| Formula | Symmetry | Case | Functional | Remark | Net spin on the atom (in its Voronoi cell) [electrons] |
|---|---|---|---|---|---|
| 4H-SiC | - | Ca(Si), 4H polytype, charge +1, spin 3/2, on the quasi-cubic site of Si, about Cs symmetry, nucleus: C with 4 Si at 1.87 to 1.90 Å, 2.79 Å from the atom with the most spin, mean of 3 alike | r2SCAN on HSE06 geometries | a state with opposed spins is lower; the ground state is unsure | 0.055 |
| zinc-blende GaP | F-43m | Os on Ga's site, charge 0, spin 1/2, about C3v symmetry, nucleus: P with 1 Os at 2.27 Å and 3 Ga at 2.37 to 2.40 Å, 2.27 Å from the atom with the most spin, mean of 3 alike | PBEsol on HSE06 geometries | - | 0.043 |
| orthorhombic HfO₂ | Pca2₁ | C(O)-La(Hf) complex, charge 0, spin 1/2, on the O site with 4 Hf at a mean 2.18 Å, about C1 symmetry, nucleus: Hf with 7 O at 1.99 to 2.61 Å and 1 C at 2.14 Å, 2.14 Å from the atom with the most spin | r2SCAN on HSE06 geometries | the electron may be partly the host's own | 0.000 |
| baddeleyite (ZrO₂) | - | Al(Zr)-Hᵢ complex, charge -1, spin 1/2, about C1 symmetry, nucleus: Zr with 7 O at 2.05 to 2.30 Å, 5.79 Å from the atom with the most spin | PBEsol on HSE06 geometries | this charge is never the stable one | 0.012 |
| HfZrO4 | Pc | La on Hf's site next to W on Hf's site, polar orthorhombic phase, Hf and Zr in alternate (001) planes, charge -2, spin 3/2, about C1 symmetry, nucleus: Zr with 7 O at 2.08 to 2.22 Å, 3.43 Å from the atom with the most spin | r2SCAN on HSE06 geometries | - | 0.012 |
| Si | - | Pt(Si)-Sn(Si) complex, charge +1, spin 1/2, about Cs symmetry, nucleus: Pt with 3 Si at 2.34 to 2.35 Å and 1 Sn at 2.59 Å, part of the defect, 2.35 Å from the atom with the most spin | PBEsol on HSE06 geometries | - | 0.151 |